At the DFT (r2SCAN) level, L12 TaRh3 (space group Pm-3m) shows a root-mean-square displacement of Ta along one axis at 298 K of 0.056 Å and a root-mean-square displacement of Rh along one axis at 298 K of 0.054 Å.